DFT results

Calculations on the hafnium nickel silicide Hf2NiSi2 [No. 127] with HSE06 yield a mean density of states in a window of roughly ±0.4 eV centred on EF of 0.267 states/eV per atom. Calculations on the neutral C self-interstitial in zirconium aluminum carbide Zr3AlC [No. 63] (supercell of 30 atoms) with r2SCAN yield a mean density of states in a window of roughly ±0.4 eV centred on EF of 0.578 states/eV per atom. With r2SCAN+D4, we obtain for a neutral In monovacancy (next to 12 Cu and 4 In) in AgCu8In3 intermetallic [No. 156] (supercell of 36 atoms) a mean density of states in a window of roughly ±0.4 eV centred on EF of 0.337 states/eV per atom. With LDA, we obtain for iron indium sulfide (FeIn2S4) [No. 121] a mean density of states in a window of roughly ±0.2 eV centred on EF of 0.392 states/eV per atom, a spin polarisation of the electronic states near the Fermi level of -99.77 % and a largest single-site spin moment (m_max) of 3.039 Bohr magnetons.